| crystal | symmetry | functional | result |
|---|---|---|---|
| V5Ge2Si | I4/mcm, No. 140 | r2SCAN | shortest Si–Si distance 2.37 angstrom; shortest V–V distance 2.37 angstrom; V–Ge nearest-neighbor distance 2.52 angstrom |
| Ag2Nb3TeS6 | Amm2, No. 38 | r2SCAN | Nb–S nearest-neighbor distance 2.46 angstrom; Ag–S nearest-neighbor distance 2.56 angstrom; Te–S nearest-neighbor distance 2.62 angstrom |
| AmNbO4 | P2/c, No. 13 | r2SCAN | Nb–O nearest-neighbor distance 1.86 angstrom; Am–O nearest-neighbor distance 2.39 angstrom |
| K2SrHgCl6 | R3, No. 146 | r2SCAN+rVV10 | Hg–Cl nearest-neighbor distance 2.65 angstrom; Sr–Cl nearest-neighbor distance 2.83 angstrom; K–Cl nearest-neighbor distance 3.06 angstrom |